Calculated properties

A neutral Cd-on-Sn antisite defect (Cd(Sn)) in ilmenite CdSnO3 (space group R-3, no. 148) (40 atoms per supercell, pure elements as reference) was studied in MACE-MPA-0 (machine-learned potential), where its formation energy equals 4.32 eV.
Within GGA-PBEsol, hexagonal BaCdOS (space group P6_3mc, no. 186) is found to have an E_f of -1.72 eV atom⁻¹.
Within HSE, Sc6HfZrO12 (space group Pm) is found to have a cell volume per atom of 11.0 A^3/atom.
As substituting for P (site 1 of 3) in Y2Co12P7 (space group P-6) (1 in 14) was studied in r²SCAN, where its mean dopant–neighbour distance over the 3 closest atoms equals 2.199 angstrom.
Y3Ag8 (space group C2/m) was studied in GGA-PBEsol, where its cell volume per atom equals 19.7 A^3/atom.
Within r²SCAN, tetragonal BaPt2Al2 (space group I4/mmm, no. 139) is found to have a density of states N(E) averaged over approximately EF ± 0.4 eV of 0.442 states/eV per atom.
Within v2-sregTM, the (10-11) face of rhombohedral Ca4Ga2Al (space group R-3m, no. 166) (13.1-Å-thick slab) is found to have a work function φ of 3.02 eV.
tetragonal Nb3O2N (space group P4/mmm, no. 123) was studied in SOGGA, where its cell volume per atom equals 12.2 A^3/atom.